Simulation summary

At the r2SCAN+rVV10 level, LaBi3S6 in Pmn21 shows a min. optical phonon freq. (Γ point) of 15 cm-1, a highest optical phonon frequency for q → 0 including the nonanalytic term of 309 cm-1 and an average frequency ω_avg of the polar lattice vibrations of 34 cm-1. According to r2SCAN+rVV10, Na₄HgP₂ in R3̄m has a min. optical phonon freq. (Γ point) of 52 cm-1 and a highest optical phonon frequency for q → 0 including the nonanalytic term of 377 cm-1. According to r2SCAN+rVV10, Hg(SCN)₂ in C2/m has a min. optical phonon freq. (Γ point) of 31 cm-1 and a highest optical phonon frequency for q → 0 including the nonanalytic term of 2164 cm-1. According to r2SCAN+rVV10, NaBaP in P6̄2m has a min. optical phonon freq. (Γ point) of 70 cm-1, a highest optical phonon frequency for q → 0 including the nonanalytic term of 263 cm-1 and an average frequency ω_avg of the polar lattice vibrations of 158 cm-1. At the r2SCAN+rVV10 level, LiBeF₃ in R3̄ shows a min. optical phonon freq. (Γ point) of 57 cm-1 and a highest optical phonon frequency for q → 0 including the nonanalytic term of 983 cm-1. According to r2SCAN+rVV10, TlHgBr₃ in Pnma has a min. optical phonon freq. (Γ point) of 18 cm-1, a highest optical phonon frequency for q → 0 including the nonanalytic term of 200 cm-1 and an average frequency ω_avg of the polar lattice vibrations of 44 cm-1. At the r2SCAN+rVV10 level, Li₂SiO₃ in Cmc2₁ shows a min. optical phonon freq. (Γ point) of 210 cm-1, a highest optical phonon frequency for q → 0 including the nonanalytic term of 1151 cm-1 and an average frequency ω_avg of the polar lattice vibrations of 429 cm-1. According to r2SCAN+rVV10, Na₂HgSe₂ in Ibam has a min. optical phonon freq. (Γ point) of 18 cm-1 and a highest optical phonon frequency for q → 0 including the nonanalytic term of 224 cm-1. At the r2SCAN+rVV10 level, LiScMg₂Si₂ in P4̄m2 shows a min. optical phonon freq. (Γ point) of 151 cm-1 and a highest optical phonon frequency for q → 0 including the nonanalytic term of 379 cm-1. According to r2SCAN+rVV10, KI₂O₅F in Pc has a min. optical phonon freq. (Γ point) of 44 cm-1, a highest optical phonon frequency for q → 0 including the nonanalytic term of 876 cm-1 and an average frequency ω_avg of the polar lattice vibrations of 109 cm-1. According to r2SCAN, Ba₂HfSe₄ in I4/mmm has a min. optical phonon freq. (Γ point) of 37 cm-1 and an ω_max(Γ) without LO-TO splitting of 232 cm-1. At the r2SCAN+rVV10 level, alpha′-Ga₂S₃ in Cc shows a min. optical phonon freq. (Γ point) of 73 cm-1 and a highest optical phonon frequency for q → 0 including the nonanalytic term of 434 cm-1. At the r2SCAN+rVV10 level, SiO2 in Pmn21 shows a min. optical phonon freq. (Γ point) of 36 cm-1 and a highest optical phonon frequency for q → 0 including the nonanalytic term of 1250 cm-1. According to r2SCAN+rVV10, BaPtS2 in P4/mbm has a min. optical phonon freq. (Γ point) of 52 cm-1 and a highest optical phonon frequency for q → 0 including the nonanalytic term of 349 cm-1. According to r2SCAN+rVV10, Zn₂TeSe in R3m has a min. optical phonon freq. (Γ point) of 47 cm-1 and a highest vibrational frequency of 238 cm-1. According to r2SCAN+rVV10, BiSeBr in Pnma has a min. optical phonon freq. (Γ point) of 23 cm-1, a highest optical phonon frequency for q → 0 including the nonanalytic term of 196 cm-1 and an average frequency ω_avg of the polar lattice vibrations of 56 cm-1. At the r2SCAN+D4 level, Ga3AsO6 in P-3 shows a min. optical phonon freq. (Γ point) of 74 cm-1, a highest optical phonon frequency for q → 0 including the nonanalytic term of 785 cm-1 and a lowest principal static relative permittivity of 7.75. At the r2SCAN+D4 level, HfAsNBr2 in P21/m shows a min. optical phonon freq. (Γ point) of -37 cm-1 and a highest optical phonon frequency for q → 0 including the nonanalytic term of 672 cm-1. According to PBEsol, Ca₃Sc₄Al₅ in P4/mmm has a min. optical phonon freq. (Γ point) of 59 cm-1, an ω_max(Γ) without LO-TO splitting of 281 cm-1 and a frequency of Ca vibrating in phase with its periodic images of 119 cm-1. According to r2SCAN+rVV10, CaPbCl₄ in P4/mmm has a min. optical phonon freq. (Γ point) of 45 cm-1, a highest optical phonon frequency for q → 0 including the nonanalytic term of 256 cm-1 and an average frequency ω_avg of the polar lattice vibrations of 87 cm-1. At the r2SCAN+rVV10 level, Lu₂S₃ in Pnma shows a min. optical phonon freq. (Γ point) of 47 cm-1 and a highest optical phonon frequency for q → 0 including the nonanalytic term of 358 cm-1. At the r2SCAN+rVV10 level, K₃Be₂F₇ in P2₁/c shows a min. optical phonon freq. (Γ point) of 50 cm-1 and a highest optical phonon frequency for q → 0 including the nonanalytic term of 963 cm-1. According to r2SCAN+rVV10, KBi(IO3)4 in P21212 has a min. optical phonon freq. (Γ point) of 40 cm-1, a highest optical phonon frequency for q → 0 including the nonanalytic term of 809 cm-1 and a lowest principal static relative permittivity of 12.40. According to r2SCAN+rVV10, Ba(OH)Cl in P6₃mc has a min. optical phonon freq. (Γ point) of 31 cm-1, a highest optical phonon frequency for q → 0 including the nonanalytic term of 3757 cm-1 and an average frequency ω_avg of the polar lattice vibrations of 148 cm-1. At the r2SCAN+rVV10 level, KNaTl₂Cl₆ in R3 shows a min. optical phonon freq. (Γ point) of 8 cm-1 and a highest optical phonon frequency for q → 0 including the nonanalytic term of 281 cm-1. At the r2SCAN+D4 level, BiPSeS₃ in P1̄ shows a min. optical phonon freq. (Γ point) of 44 cm-1 and a highest optical phonon frequency for q → 0 including the nonanalytic term of 563 cm-1. At the r2SCAN+rVV10 level, SrAs in P6̄2m shows a min. optical phonon freq. (Γ point) of 91 cm-1 and a highest optical phonon frequency for q → 0 including the nonanalytic term of 238 cm-1. According to r2SCAN+rVV10, NaLi₃I₄ in Pmn2₁ has a min. optical phonon freq. (Γ point) of 24 cm-1 and a highest optical phonon frequency for q → 0 including the nonanalytic term of 327 cm-1. According to r2SCAN+rVV10, K₂NbO₃F in I4mm has a min. optical phonon freq. (Γ point) of 86 cm-1 and a highest optical phonon frequency for q → 0 including the nonanalytic term of 851 cm-1. According to r2SCAN+rVV10, NaTlRe₂O₈ in P3̄m1 has a min. optical phonon freq. (Γ point) of 26 cm-1 and a highest optical phonon frequency for q → 0 including the nonanalytic term of 1014 cm-1. At the r2SCAN+rVV10 level, Na₃AsS₃ in P2₁3 shows a min. optical phonon freq. (Γ point) of 69 cm-1, a highest optical phonon frequency for q → 0 including the nonanalytic term of 378 cm-1 and an average frequency ω_avg of the polar lattice vibrations of 138 cm-1. According to r2SCAN+rVV10, Li₂TeO₃ in Cmc2₁ has a min. optical phonon freq. (Γ point) of 64 cm-1, a highest optical phonon frequency for q → 0 including the nonanalytic term of 801 cm-1 and an average frequency ω_avg of the polar lattice vibrations of 293 cm-1.